Calculated properties

| Formula | Space group | Functional | Remark | ΔHf [eV atom⁻¹] |
|---|---|---|---|---|
| Cd5 Mg1 S5 Se1 | P3m1 | vdW-DF3-opt1 | doubtful: it includes the strain energy of another functional's geometry | -0.80 |
| La2 Pd1 Sn3 | Cm | r2SCAN | - | -0.82 |
| Y2ScAlN4 | Pmmm | HSE06 | - | -1.53 |
| S2 Sn1 Sr1 | Cm | vdW-DF | - | -1.61 |
| S2 Sb6 Se1 Zn3 | Cm | rVV10 | doubtful: it relaxed to a cell whose proportions differ from the given one's by over 8% | -0.28 |
| Ti2ZrC3 | Immm | rMS-RPBEl | - | -0.86 |
| ordered Al0.5In0.5P0.25As0.25Sb0.5 | Cm | MACE-MPA-0 (machine-learned potential) | - | -0.21 |
| Sr6Pb2SO | Fm-3m | rSCAN | - | -1.45 |
| Cu1 K1 Te1 | P63/mmc | PET-OMat-S+D3(BJ) (machine-learned potential) | - | -0.53 |
| HfS (hafnium monosulfide) | P63mc | RPA@r2SCAN | - | -1.15 |
| ordered LuAl0.5Ga0.5N2 | C2/m | SCAN | doubtful: it includes the strain energy of another functional's geometry | -1.28 |
| ordered LaCuGe0.5Sn0.5 | P-6m2 | vdW-DF3-opt2 | - | -0.64 |